Relaxed structures from a DFT study of interstitial Ru at the perfect 60° dislocation in Si (Fd-3m)

They can include metastable forms and reference structures, such as a clean host or a free molecule. Learned potentials proposed many of the starting structures, and made any amorphous part.

The defect in the dipole's cell (RuSi576), relaxed in r2SCAN:
577
Lattice="18.2425 -18.9558 -1.0481 21.6862 18.9558 0.6063 0 0 15.3992" pbc="T T T"
Si 23.83 -0.401 -0.195
Si 25.972 0.44 -0.215
Si 17.627 -2.758 -0.062
Si 19.839 -16.196 0.027
Si 22.121 -15.401 0.033
Si 22.261 -5.924 0.048
Si 15.477 -3.591 0.009
Si 22.106 -3.559 -0.038
Si 24.314 -2.74 -0.022
Si 15.497 -15.417 0.086
Si 15.647 -13.067 0.149
Si 22.282 -13.032 0.078
Si 24.554 -12.271 0.115
Si 17.852 -12.24 0.098
Si 17.895 -9.881 0.113
Si 24.597 -9.876 0.11
Si 20.106 -9.08 0.086
Si 20.05 -6.718 0.052
Si 26.842 -6.652 0.118
Si 15.641 -5.942 0.092
Si 29.091 -3.311 0.128
Si 11.293 -3.176 0.147
Si 13.541 -9.136 0.187
Si 26.852 -9.078 0.166
Si 13.498 -6.821 0.153
Si 29.094 -5.765 0.178
Si 31.532 -2.647 0.339
Si 10.885 -0.928 0.334
Si 11.341 -9.864 0.356
Si 32.227 -0.338 0.431
Si 9.126 -6.144 0.488
Si 38.777 -0.412 0.51
Si 34.493 0.415 0.523
Si 6.913 -6.793 0.607
Si 9.139 -3.858 0.592
Si 4.983 -2.753 0.76
Si 34.966 2.746 0.761
Si 30.824 3.823 0.893
Si 33.028 6.79 0.898
Si 5.422 -0.416 0.973
Si 7.699 0.308 1.042
Si 1.134 0.42 0.975
Si 30.823 6.113 1.001
Si 29.052 0.909 1.141
Si 8.4 2.615 1.136
Si 28.603 9.855 1.143
Si 28.657 3.161 1.32
Si 10.843 3.285 1.342
Si 10.843 5.738 1.295
Si 26.444 6.819 1.324
Si 13.088 9.054 1.31
Si 26.4 9.137 1.302
Si 24.297 13.072 1.347
Si 17.681 5.907 1.427
Si 24.302 5.936 1.388
Si 13.097 6.628 1.357
Si 19.891 6.709 1.426
Si 19.837 9.073 1.397
Si 15.344 9.856 1.367
Si 22.047 9.881 1.373
Si 22.09 12.242 1.393
Si 15.385 12.252 1.361
Si 17.654 13.033 1.4
Si 17.807 15.409 1.443
Si 24.446 15.423 1.419
Si 15.625 2.723 1.492
Si 22.314 2.749 1.533
Si 17.834 3.543 1.509
Si 24.464 3.582 1.464
Si 20.098 16.199 1.47
Si 13.973 -0.457 1.674
Si 20.539 -0.414 1.717
Si 27.185 -0.297 1.736
Si 16.113 0.387 1.659
Si 22.714 0.405 1.719
Si 18.755 -3.566 1.879
Si 25.542 -3.5 1.935
Si 14.374 -2.806 1.929
Si 20.94 -2.761 1.864
Si 16.526 -16.231 1.989
Si 18.763 -15.394 1.958
Si 18.935 -13.034 2.011
Si 21.173 -12.236 2.003
Si 21.222 -9.868 2.01
Si 16.797 -9.092 2.043
Si 23.46 -9.081 2.024
Si 16.737 -6.74 2.016
Si 23.42 -6.701 1.984
Si 18.922 -5.926 1.969
Si 25.653 -5.886 2.018
Si 27.782 -2.612 1.988
Si 14.58 -12.254 2.08
Si 14.613 -9.918 2.105
Si 27.975 -9.927 2.109
Si 30.227 -6.627 2.128
Si 12.432 -6.183 2.131
Si 12.359 -3.901 2.053
Si 32.516 -5.891 2.236
Si 10.238 -9.16 2.321
Si 32.63 -3.505 2.273
Si 34.973 -2.761 2.342
Si 31.168 0.697 2.259
Si 10.227 -6.86 2.377
Si 35.491 -0.431 2.432
Si 37.759 0.389 2.461
Si 5.865 -5.974 2.558
Si 8.118 -2.952 2.551
Si 5.933 -3.645 2.654
Si 33.96 3.618 2.697
Si 10.839 -0.894 2.779
Si 31.761 2.919 2.772
Si 34.061 5.949 2.787
Si 2.17 -0.396 2.904
Si 4.465 0.403 2.942
Si 8.559 -0.67 2.963
Si 4.958 2.739 3.004
Si 29.73 6.811 2.981
Si 29.704 9.117 3.042
Si 7.303 3.461 3.065
Si 7.424 5.853 3.096
Si 27.554 6.056 3.231
Si 9.712 6.594 3.197
Si 11.963 9.895 3.216
Si 25.309 9.941 3.22
Si 12.152 2.622 3.322
Si 27.649 3.734 3.341
Si 14.29 5.872 3.302
Si 16.525 6.686 3.338
Si 23.195 6.73 3.312
Si 16.484 9.065 3.3
Si 23.137 9.086 3.291
Si 18.719 9.865 3.318
Si 18.764 12.237 3.326
Si 25.34 12.266 3.257
Si 21.006 13.036 3.328
Si 25.565 2.796 3.405
Si 14.399 3.491 3.381
Si 21.179 3.559 3.439
Si 21.011 5.917 3.357
Si 21.171 15.398 3.387
Si 23.419 16.222 3.374
Si 12.688 0.304 3.502
Si 18.997 2.746 3.455
Si 17.221 -0.424 3.626
Si 19.384 0.399 3.614
Si 23.915 -0.393 3.666
Si 26.079 0.481 3.656
Si 22.107 -3.556 3.81
Si 17.634 -2.766 3.794
Si 24.321 -2.741 3.829
Si 19.822 -16.195 3.871
Si 15.465 -15.426 3.919
Si 22.106 -15.396 3.878
Si 22.276 -13.03 3.925
Si 17.843 -12.247 3.943
Si 20.102 -9.084 3.933
Si 20.049 -6.719 3.898
Si 15.639 -5.954 3.946
Si 22.262 -5.923 3.895
Si 15.487 -3.6 3.853
Si 11.215 -2.993 3.861
Si 15.633 -13.072 3.984
Si 24.548 -12.269 3.96
Si 17.89 -9.887 3.96
Si 24.594 -9.877 3.956
Si 26.849 -9.081 4.013
Si 26.836 -6.656 3.965
Si 29.086 -5.772 4.023
Si 29.074 -3.322 3.968
Si 13.544 -9.178 4.063
Si 13.511 -6.868 4.056
Si 11.342 -9.909 4.21
Si 31.494 -2.657 4.18
Si 32.036 -0.318 4.213
Si 9.133 -6.093 4.326
Si 34.371 0.418 4.299
Si 9.13 -3.796 4.416
Si 38.781 -0.426 4.379
Si 6.925 -6.771 4.452
Si 5.006 -2.754 4.626
Si 34.923 2.733 4.589
Si 1.115 0.422 4.827
Si 30.828 3.763 4.791
Si 33.025 6.735 4.754
Si 5.523 -0.428 4.864
Si 30.815 6.063 4.871
Si 7.87 0.286 4.98
Si 8.435 2.621 4.997
Si 28.609 9.871 4.995
Si 10.85 5.742 5.149
Si 26.426 6.871 5.118
Si 26.393 9.178 5.122
Si 10.859 3.293 5.201
Si 24.302 5.946 5.233
Si 13.101 6.629 5.207
Si 13.09 9.052 5.16
Si 19.836 9.075 5.246
Si 15.347 9.847 5.217
Si 22.048 9.882 5.224
Si 15.391 12.236 5.212
Si 22.09 12.245 5.246
Si 24.303 13.065 5.21
Si 15.615 2.723 5.339
Si 28.717 3.009 5.291
Si 24.455 3.59 5.318
Si 17.678 5.905 5.278
Si 19.89 6.708 5.278
Si 17.659 13.015 5.259
Si 17.817 15.383 5.313
Si 24.46 15.42 5.284
Si 20.1 16.187 5.328
Si 22.307 2.756 5.376
Si 17.832 3.538 5.36
Si 13.843 -0.502 5.497
Si 20.547 -0.414 5.549
Si 16.011 0.376 5.495
Si 22.708 0.411 5.535
Si 27.219 -0.334 5.642
Si 18.76 -3.571 5.732
Si 20.943 -2.761 5.714
Si 16.503 -16.225 5.83
Si 18.749 -15.397 5.804
Si 23.414 -6.708 5.834
Si 18.929 -5.929 5.819
Si 12.288 -3.734 5.814
Si 25.534 -3.514 5.787
Si 14.376 -2.81 5.765
Si 27.78 -2.651 5.844
Si 18.929 -13.036 5.858
Si 14.593 -12.277 5.934
Si 21.169 -12.24 5.852
Si 21.218 -9.872 5.859
Si 16.8 -9.094 5.893
Si 23.456 -9.087 5.873
Si 16.745 -6.739 5.866
Si 12.384 -6.059 5.944
Si 25.647 -5.897 5.87
Si 14.628 -9.949 5.964
Si 27.973 -9.926 5.957
Si 30.222 -6.63 5.975
Si 32.513 -5.898 6.074
Si 32.618 -3.516 6.111
Si 10.241 -9.142 6.152
Si 10.219 -6.839 6.21
Si 34.952 -2.766 6.19
Si 35.411 -0.423 6.215
Si 37.715 0.396 6.298
Si 31.353 0.598 6.258
Si 29.064 0.894 6.302
Si 5.881 -5.966 6.411
Si 8.179 -2.952 6.425
Si 5.976 -3.634 6.516
Si 33.997 3.589 6.578
Si 34.078 5.927 6.649
Si 2.151 -0.392 6.737
Si 31.813 2.88 6.664
Si 4.426 0.414 6.753
Si 4.954 2.744 6.84
Si 29.73 6.81 6.837
Si 8.761 -0.728 6.921
Si 7.301 3.475 6.903
Si 7.421 5.861 6.939
Si 29.714 9.119 6.89
Si 27.503 6.196 7.043
Si 9.71 6.598 7.044
Si 27.57 3.92 7.102
Si 23.142 9.087 7.142
Si 11.962 9.894 7.064
Si 25.327 9.911 7.085
Si 25.358 12.248 7.116
Si 12.154 2.59 7.18
Si 25.569 2.797 7.242
Si 14.396 3.479 7.235
Si 14.286 5.863 7.154
Si 21.019 5.917 7.208
Si 16.521 6.68 7.19
Si 23.204 6.732 7.164
Si 16.482 9.058 7.152
Si 18.717 9.856 7.171
Si 18.764 12.225 7.183
Si 21.001 13.032 7.183
Si 21.164 15.395 7.245
Si 23.404 16.226 7.219
Si 19.002 2.747 7.306
Si 21.186 3.556 7.293
Si 17.222 -0.418 7.443
Si 12.75 0.276 7.426
Si 19.399 0.4 7.448
Si 23.808 -0.403 7.502
Si 25.944 0.438 7.474
Si 17.627 -2.759 7.637
Si 19.828 -16.195 7.713
Si 22.113 -15.402 7.725
Si 22.261 -5.924 7.746
Si 15.477 -3.593 7.707
Si 22.105 -3.559 7.661
Si 24.312 -2.739 7.677
Si 15.501 -15.408 7.792
Si 15.648 -13.06 7.846
Si 22.278 -13.034 7.773
Si 24.55 -12.275 7.812
Si 17.854 -12.237 7.794
Si 17.895 -9.88 7.811
Si 24.593 -9.881 7.807
Si 20.106 -9.08 7.783
Si 13.498 -6.826 7.849
Si 20.05 -6.718 7.75
Si 26.834 -6.664 7.816
Si 15.641 -5.945 7.789
Si 29.079 -3.34 7.825
Si 11.293 -3.176 7.846
Si 13.541 -9.143 7.88
Si 26.847 -9.086 7.864
Si 29.082 -5.785 7.876
Si 11.341 -9.875 8.047
Si 31.507 -2.717 8.041
Si 10.886 -0.928 8.033
Si 9.126 -6.142 8.186
Si 32.122 -0.444 8.201
Si 38.756 -0.408 8.225
Si 34.498 0.411 8.181
Si 6.914 -6.793 8.306
Si 9.139 -3.857 8.29
Si 4.983 -2.752 8.459
Si 34.977 2.742 8.487
Si 33.032 6.776 8.584
Si 5.425 -0.416 8.673
Si 7.7 0.307 8.742
Si 1.122 0.421 8.681
Si 28.917 0.998 8.701
Si 30.838 3.754 8.658
Si 30.84 6.064 8.723
Si 8.399 2.614 8.835
Si 28.604 9.855 8.844
Si 28.628 3.231 9.019
Si 10.843 3.284 9.041
Si 10.842 5.736 8.994
Si 26.446 6.817 9.033
Si 13.086 9.049 9.008
Si 26.4 9.135 9.007
Si 24.297 13.068 9.049
Si 17.681 5.908 9.127
Si 24.302 5.937 9.089
Si 13.095 6.625 9.055
Si 19.892 6.709 9.126
Si 19.837 9.072 9.096
Si 15.343 9.847 9.066
Si 22.047 9.879 9.073
Si 15.384 12.238 9.06
Si 22.09 12.239 9.094
Si 17.653 13.018 9.107
Si 24.447 15.42 9.12
Si 15.626 2.723 9.192
Si 22.318 2.75 9.234
Si 17.835 3.543 9.209
Si 24.469 3.584 9.165
Si 17.807 15.39 9.165
Si 20.092 16.198 9.183
Si 13.974 -0.458 9.374
Si 20.542 -0.41 9.421
Si 27.162 -0.3 9.42
Si 16.114 0.387 9.36
Si 22.718 0.408 9.426
Si 18.758 -3.562 9.578
Si 25.544 -3.497 9.633
Si 14.374 -2.807 9.627
Si 20.943 -2.757 9.565
Si 16.55 -16.197 9.693
Si 18.784 -15.381 9.653
Si 18.944 -13.02 9.708
Si 21.181 -12.23 9.7
Si 21.226 -9.862 9.708
Si 16.804 -9.082 9.741
Si 23.463 -9.079 9.722
Si 16.741 -6.732 9.714
Si 23.421 -6.698 9.682
Si 18.926 -5.92 9.668
Si 25.654 -5.886 9.717
Si 27.786 -2.615 9.683
Si 14.592 -12.237 9.779
Si 14.618 -9.905 9.802
Si 27.97 -9.934 9.808
Si 30.217 -6.643 9.828
Si 12.433 -6.185 9.827
Si 12.36 -3.903 9.75
Si 32.51 -5.919 9.936
Si 30.832 0.538 9.945
Si 10.239 -9.162 10.011
Si 32.616 -3.546 9.974
Si 10.228 -6.861 10.071
Si 34.952 -2.782 10.055
Si 35.466 -0.461 10.136
Si 37.736 0.43 10.167
Ru 33.226 0.829 10.162
Si 5.864 -5.97 10.254
Si 8.119 -2.953 10.25
Si 5.933 -3.642 10.351
Si 33.991 3.638 10.436
Si 10.84 -0.896 10.478
Si 31.815 2.815 10.532
Si 34.071 5.972 10.477
Si 2.171 -0.395 10.601
Si 4.465 0.403 10.64
Si 8.561 -0.671 10.662
Si 4.952 2.739 10.698
Si 29.734 6.806 10.678
Si 29.706 9.114 10.739
Si 7.299 3.459 10.762
Si 7.42 5.85 10.794
Si 27.56 6.048 10.942
Si 9.708 6.589 10.896
Si 11.959 9.885 10.915
Si 25.31 9.936 10.925
Si 12.151 2.621 11.021
Si 14.288 5.871 11.002
Si 16.524 6.685 11.04
Si 23.196 6.728 11.014
Si 16.483 9.064 11.003
Si 23.138 9.083 10.991
Si 18.719 9.859 11.021
Si 18.765 12.229 11.03
Si 25.341 12.262 10.959
Si 21.005 13.032 11.029
Si 25.567 2.799 11.109
Si 14.399 3.49 11.081
Si 21.181 3.558 11.14
Si 27.655 3.724 11.074
Si 21.011 5.917 11.057
Si 21.174 15.395 11.09
Si 23.42 16.222 11.073
Si 12.688 0.303 11.202
Si 18.998 2.747 11.156
Si 17.223 -0.422 11.327
Si 19.387 0.401 11.317
Si 23.935 -0.386 11.373
Si 26.104 0.491 11.365
Si 22.115 -3.546 11.51
Si 17.635 -2.764 11.494
Si 24.33 -2.734 11.53
Si 19.828 -16.193 11.57
Si 22.109 -15.396 11.577
Si 15.61 -15.295 11.64
Si 22.275 -13.029 11.625
Si 17.892 -12.192 11.645
Si 20.123 -9.059 11.633
Si 20.061 -6.7 11.598
Si 15.641 -5.951 11.645
Si 22.272 -5.911 11.595
Si 15.488 -3.597 11.553
Si 11.216 -2.996 11.56
Si 15.692 -12.974 11.691
Si 24.547 -12.271 11.66
Si 24.591 -9.88 11.656
Si 17.915 -9.846 11.662
Si 26.844 -9.089 11.713
Si 26.828 -6.669 11.665
Si 29.071 -5.793 11.723
Si 29.055 -3.357 11.664
Si 13.546 -9.174 11.762
Si 13.512 -6.864 11.755
Si 31.854 -0.379 11.785
Si 11.341 -9.898 11.905
Si 31.446 -2.703 11.854
Si 9.135 -6.096 12.023
Si 6.924 -6.765 12.147
Si 9.131 -3.798 12.115
Si 38.771 -0.419 12.066
Si 34.589 0.691 12.054
Si 5.008 -2.753 12.325
Si 35.106 2.943 12.336
Si 33.027 6.749 12.444
Si 1.111 0.425 12.517
Si 30.841 3.749 12.482
Si 5.525 -0.427 12.562
Si 30.823 6.057 12.562
Si 7.871 0.286 12.679
Si 8.432 2.62 12.696
Si 28.606 9.88 12.686
Si 10.848 5.741 12.849
Si 26.432 6.859 12.828
Si 26.397 9.169 12.826
Si 10.857 3.292 12.9
Si 24.303 5.943 12.934
Si 13.099 6.628 12.908
Si 13.087 9.05 12.861
Si 19.836 9.072 12.947
Si 15.344 9.846 12.922
Si 22.048 9.879 12.924
Si 15.386 12.234 12.919
Si 22.092 12.241 12.945
Si 24.303 13.065 12.909
Si 15.614 2.723 13.039
Si 28.745 2.972 13.017
Si 24.455 3.587 13.022
Si 17.677 5.905 12.979
Si 19.889 6.706 12.979
Si 17.656 13.01 12.961
Si 17.816 15.377 13.01
Si 24.463 15.42 12.982
Si 20.096 16.192 13.022
Si 22.308 2.755 13.078
Si 17.831 3.538 13.06
Si 13.842 -0.502 13.197
Si 16.009 0.376 13.195
Si 22.719 0.411 13.24
Si 20.555 -0.412 13.251
Si 18.763 -3.565 13.433
Si 20.946 -2.758 13.415
Si 27.27 -0.319 13.358
Si 16.544 -16.211 13.542
Si 18.78 -15.391 13.516
Si 23.418 -6.703 13.535
Si 18.934 -5.922 13.52
Si 12.288 -3.733 13.514
Si 25.54 -3.508 13.489
Si 14.376 -2.809 13.465
Si 27.787 -2.646 13.544
Si 18.941 -13.027 13.563
Si 14.608 -12.247 13.643
Si 21.178 -12.234 13.556
Si 21.224 -9.865 13.561
Si 16.809 -9.079 13.595
Si 23.461 -9.083 13.574
Si 16.749 -6.728 13.568
Si 12.384 -6.058 13.644
Si 25.651 -5.893 13.571
Si 14.635 -9.926 13.669
Si 27.974 -9.924 13.658
Si 30.221 -6.626 13.676
Si 32.509 -5.881 13.779
Si 32.61 -3.489 13.798
Si 10.241 -9.142 13.853
Si 10.219 -6.84 13.911
Si 34.946 -2.738 13.863
Si 35.422 -0.39 13.939
Si 31.413 0.62 13.875
Si 37.732 0.412 13.985
Si 5.881 -5.965 14.11
Si 8.18 -2.953 14.124
Si 29.126 0.869 14.097
Si 5.977 -3.634 14.216
Si 31.86 2.908 14.335
Si 34.031 3.67 14.282
Si 2.151 -0.39 14.428
Si 4.427 0.415 14.449
Si 34.082 5.988 14.354
Si 4.954 2.744 14.542
Si 29.723 6.831 14.512
Si 8.76 -0.729 14.62
Si 7.301 3.476 14.603
Si 7.42 5.862 14.64
Si 29.707 9.135 14.578
Si 27.513 6.167 14.75
Si 9.71 6.599 14.745
Si 27.587 3.882 14.817
Si 23.143 9.086 14.842
Si 11.962 9.897 14.766
Si 25.327 9.914 14.783
Si 25.359 12.25 14.814
Si 12.153 2.59 14.88
Si 25.57 2.792 14.945
Si 14.395 3.48 14.934
Si 14.285 5.864 14.855
Si 21.019 5.916 14.908
Si 16.52 6.68 14.891
Si 23.203 6.732 14.863
Si 16.481 9.059 14.854
Si 18.717 9.855 14.872
Si 18.765 12.224 14.882
Si 21.002 13.031 14.877
Si 21.167 15.394 14.935
Si 23.406 16.227 14.914
Si 19 2.746 15.005
Si 21.184 3.556 14.993
Si 17.221 -0.417 15.142
Si 12.749 0.276 15.125
Si 19.398 0.4 15.146
